Simulation summary

According to ωB97M-V//PBE0-D3(BJ), the gas-phase reaction CoCp(cod) → CoCp + cod (cod: 1,5-cyclooctadiene) (remark: not checked against measurements; unsure, as CCSD(T) disagrees) has a bond dissociation enthalpy at 298 K of 228.4 kJ/mol, a Gibbs energy of reaction at 298 K and 1 bar of 167 kJ/mol, a Gibbs energy of reaction at 500 K and 1 bar of 125 kJ/mol and a Gibbs energy of reaction at 700 K and 1 bar of 84 kJ/mol.